Computed values

crystal & space group & functional & remark & energy of mixing from CuCrO4 and CoCrO4 in the Cmcm structure [meV/atom] \\
\hline
CoCuCr2O8 & C2/m & DFT (PBEsol) & doubtful: the cell and its end members may not have kept one structure & -43.04 \\